Simulation summary

Within WC, the (110) surface of Y4AgZn [P4/mmm] (10.0 Å film) (remark: doubtful: it includes the strain energy of another functional's geometry) is found to have an E_surf of 1.01 J/m2.
Within mBEEF, the (010) surface plane of orthorhombic NbCoP [Pnma, no. 62] (film 3.6 angstroms in thickness) (remark: doubtful: it includes the strain energy of another functional's geometry) is found to have an E_surf of 2.39 J/m2.
Within DFT-LDA, the (001) surface plane of monoclinic niobium dioxide (NbO2) [P21/c, no. 14] (film 10.1 angstroms in thickness) (remark: doubtful: it includes the strain energy of another functional's geometry) is found to have an E_surf of 1.24 J/m2.
Within DFT (r2SCAN), the (0001) surface plane of trigonal Au6GeBi2 [P-3m1, no. 164] (film 5.8 angstroms in thickness) (remark: doubtful: it includes the strain energy of another functional's geometry) is found to have an E_surf of 0.57 J/m2.
The (10-10) surface plane of hexagonal ScAu5 [P-62m, no. 189] (film 17.3 angstroms in thickness) was studied in PET-OMAD-S (machine-learned potential), where its E_surf equals 1.20 J/m2.
Within r²SCAN+D4, the (001) surface of Ag4Cu3 [C2/m] (22.6 Å film) is found to have an E_surf of 1.31 J/m2.
Within HISS, the (11-20) surface of SrAg2Te2 [P-3m1] (9.3 Å film) (remark: doubtful: it includes the strain energy of another functional's geometry) is found to have an E_surf of 0.38 J/m2.
Within HSE12s, the (010) surface plane of monoclinic PdCo3SiGe3 [Cm, no. 8] (film 5.4 angstroms in thickness) (remark: doubtful: it includes the strain energy of another functional's geometry) is found to have an E_surf of 1.53 J/m2.
Within WC, the (010) surface plane of triclinic ordered Zr0.5Ti0.5Si2 [P-1, no. 2] (film 10.0 angstroms in thickness) (remark: doubtful: it includes the strain energy of another functional's geometry) is found to have an E_surf of 1.91 J/m2.
Within r²SCAN+rVV10, the (101) surface plane of Ruddlesden-Popper Sr3Fe2O6 [I4/mmm, no. 139] (film 11.2 angstroms in thickness) (remark: not the ground state) is found to have an E_surf of 1.05 J/m2.
Within optB88-vdW, the (001) surface plane of orthorhombic PdAg2 [Pnma, no. 62] (film 9.1 angstroms in thickness) (remark: doubtful: it includes the strain energy of another functional's geometry) is found to have an E_surf of 1.20 J/m2.
The (11-20) surface plane of trigonal ordered InP0.25As0.25Sb0.5 [P3m1, no. 156] (film 4.4 angstroms in thickness) was studied in r²SCAN+rVV10 (remark: doubtful: it includes the strain energy of another functional's geometry), where its E_surf equals 0.47 J/m2.
Within DFT (r2SCAN), the (010) surface plane of monoclinic MgCd2STe2 [Cm, no. 8] (film 6.6 angstroms in thickness) is found to have an E_surf of 0.36 J/m2.
Within DFT (r2SCAN), the (010) surface plane of monoclinic Y2Cu2Ga [C2/c, no. 15] (film 8.1 angstroms in thickness) is found to have an E_surf of 1.36 J/m2.
Within DFT-LDA, the (010) surface plane of monoclinic LaO2 [C2/m, no. 12] (film 6.1 angstroms in thickness) (remark: doubtful: it includes the strain energy of another functional's geometry) is found to have an E_surf of 1.23 J/m2.
The (100) surface of InGa4P5 [I-4m2] (7.8 Å film) was studied in PET-OMat-S (machine-learned potential), where its E_surf equals 0.69 J/m2.
Within DFT (PBEsol), the (10-10) surface of La6IrCo [R-3] (7.8 Å film) is found to have an E_surf of 0.66 J/m2.
The (11-20) surface plane of rhombohedral vanadium sesquioxide (V2O3) [R-3, no. 148] (film 4.8 angstroms in thickness) was studied in PET-OMat-S (machine-learned potential), where its E_surf equals 1.26 J/m2.
The (100) surface plane of monoclinic RbCrCl3 [C2/c, no. 15] (film 12.0 angstroms in thickness) was studied in HSEsol (remark: not the ground state; doubtful: it includes the strain energy of another functional's geometry), where its E_surf equals 0.12 J/m2.
Within DFT (r2SCAN), the (110) surface of WRhPt [I4mm] (7.8 Å film) is found to have an E_surf of 2.82 J/m2.
The (001) surface plane of monoclinic Ca2RuSi2 [C2/m, no. 12] (film 8.8 angstroms in thickness) was studied in PET-OMAD-S (machine-learned potential), where its E_surf equals 0.93 J/m2.
Within rVV10, the (101) surface plane of tetragonal Mg2Au3Bi [P4/mmm, no. 123] (film 15.8 angstroms in thickness) (remark: doubtful: it includes the strain energy of another functional's geometry) is found to have an E_surf of 1.03 J/m2.
Within DFT (r2SCAN), the (11-20) surface of Ca2Au2PSb [P3m1] (8.9 Å film) (remark: doubtful: it includes the strain energy of another functional's geometry) is found to have an E_surf of 0.68 J/m2.
Within DFT (r2SCAN), the (10-10) surface plane of trigonal Ca2H3Br [P-3m1, no. 164] (film 10.0 angstroms in thickness) is found to have an E_surf of 0.94 J/m2.